First-principles data

NaBiZrTiO6 in Cm | DFT (PBE) | energy of mixing from NaBiTi2O6 and NaBiZr2O6 in the C2/m structure 2.163 meV/atom